formula, system, functional, remark, result
"P21/c Hf0.5Zr0.5O2 co-doped with 6.25% Al and 3.12% Ti on the cation sublattice, charge-compensated by vacancies on 1.56% of O sites", "stress-free, one quasi-random Zr15Hf14Al2TiO63 cell", LDA, not checked against measurements, ΔE relative to the polar Pca2_1 phase -33.2 meV per formula unit
corundum (Al2O3), "aluminum-site rhodium (Rh(Al)), charge +2, spin 1, about C1 symmetry, nucleus: Al with 6 O at 1.81 to 2.03 Å, 2.88 Å from the atom with the most spin", DD-PBE0 on HSE06 geometries, the isotropic part lacks core polarization, ²⁷Al isotropic hyperfine coupling constant 4.34 MHz; ²⁷Al dipolar hyperfine coupling b (A∥ = a_iso + 2b) 1.09 MHz
"Hf0.5Zr0.5O2, tetragonal, S.G. P42/nmc, cation sites 6.25% Sr and 12.5% Nb", "stress-free, one quasi-random Hf13Zr13Nb4Sr2O64 cell", PBEsol, "not checked against measurements; the tetragonal cell is distorted, and is tetragonal only on average", orientationally averaged ε∞ 5.36
"gas-phase ligand-exchange intermediate (reactants IrCl(CO)3 + AlI3, products IrI(CO)3 + AlClI2)", "singlet, with both the old and the new bonds, off the path", PBE0-D3(BJ)//ωB97X-D3(BJ), not checked against measurements, "H_rel (298 K, separated reactants as zero) -108.5 kJ/mol"